| formula | symmetry | method | remark | formation energy [eV/atom] |
|---|---|---|---|---|
| KAlC2O6 | R-3 | PBEsol | - | -2.04 |
| BeZnGe2Bi4 | I-4 | SevenNet-l3i5 (machine-learned potential) | - | 0.22 |
| Hf2WPd | P4/mmm | BEEF-vdW | - | -0.35 |
| YScCTe | P-6m2 | PBEsol | - | -0.91 |
| PdCuAl2 | P4/mmm | RPA@r²SCAN | - | -0.56 |
| Ga3InAsSb2P | Pm | PBEsol | - | -0.18 |
| La3CuN | P4/mmm | PET-OMat-S (machine-learned potential) | - | -0.62 |
| K2InBiI4Br2 | P1 | r2SCAN | - | -1.22 |
| chalcopyrite magnesium silicon nitride | I-42d | RPA@r²SCAN | - | -1.29 |
| HfSi2GeSe8 | Cmm2 | HSE06 | - | -0.31 |
| Cs2K3LiF6 | C2 | r2SCAN | - | -2.86 |
| MgCd2SSe2 | Immm | LAK | doubtful: it includes the strain energy of another functional's geometry | -0.91 |
| In2AlGaN3Sb | Cm | PBEsol | - | -0.09 |
| Cd2Zn3STe4 | R3m | PBEsol | - | -0.40 |
| Ti2TaWN4 | I4/mmm | HSE06 | - | -1.09 |
| CaIrMnSi2 | I-4m2 | HSE06 | - | -0.66 |
| Ga3AlPAs3 | P3m1 | r²SCAN+SOC | - | -0.50 |
| YIn2Cu3O6 | C2/m | r2SCAN | - | -1.73 |
| Sr3CaS2O2 | Cmmm | PBEsol | - | -2.26 |
| SrAg2Zn | R3m | rMS-RPBEl | - | -0.20 |
| MgZrCd | P4/nmm | HSE06 | doubtful: it includes the strain energy of another functional's geometry | -0.11 |
| LaCN2Br | P21/m | PET-OMAD-S (machine-learned potential) | - | -0.98 |
| Ti3C2N | P-3m1 | PBEsol | - | -1.29 |
| Cu3Y3SeS5 | P31m | rev-vdW-DF2 | doubtful: it includes the strain energy of another functional's geometry | -1.20 |